Simulation summary

With HSE06 on r2SCAN geometries, we obtain for an O atom (bonded to 1 In, 1 Ga and 2 Zn; 3.38 Å from the defect) at an O vacancy (charge 0; the missing O was bonded to 2 Ga and 1 Zn; nearest metals In at 2.1 Å, Zn at 2.1 Å, Ga at 2.2 Å, Ga at 2.9 Å and In at 3.2 Å) in amorphous InGaZnO4 (remark: such values missed their lab check; a learned potential made the glass) a C_Q(¹⁷O) of -2.47 MHz.